DFT results

We ran rev-vdW-DF2 on Cl2 adsorbed on bare Ir(111) (coverage 0.98 per nm², reacted: split into 2 × Cl (on Ir), 1 Cl-Cl bond opened) and found that its min. d(Cl–Ir), adsorbate Cl to surface Ir is 2.48 Å.